Simulation summary

Within PBE0-D3(BJ), the gas-phase reaction SeMe(OiPr) → SeMe + OiPr is found to have a Se-O bond length to the leaving ligand in the reactant of 1.795 Å, a Σ(Wiberg-Mayer bond orders) to the leaving ligand of 0.87, a compliance-based force constant of the bond that breaks of 343 N/m, a Q_Bader(L), L = leaving ligand, reactant geometry of -0.49 e and a vertical electronic dissociation energy (unrelaxed fragments) of 246 kJ mol⁻¹.
the gas-phase reaction SeH(OH) → SeH + OH was studied in PBE0-D3(BJ), where its Se-O bond length to the leaving ligand in the reactant equals 1.800 Å, its Σ(Wiberg-Mayer bond orders) to the leaving ligand equals 0.90, its compliance-based force constant of the bond that breaks equals 358 N/m, its Q_Bader(L), L = leaving ligand, reactant geometry equals -0.47 e and its vertical electronic dissociation energy (unrelaxed fragments) equals 276 kJ mol⁻¹.
Within PBE0-D3(BJ), the gas-phase reaction SeH(OiPr) → SeH + OiPr is found to have a Se-O bond length to the leaving ligand in the reactant of 1.790 Å, a Σ(Wiberg-Mayer bond orders) to the leaving ligand of 0.89, a compliance-based force constant of the bond that breaks of 348 N/m, a Q_Bader(L), L = leaving ligand, reactant geometry of -0.47 e and a vertical electronic dissociation energy (unrelaxed fragments) of 238 kJ mol⁻¹.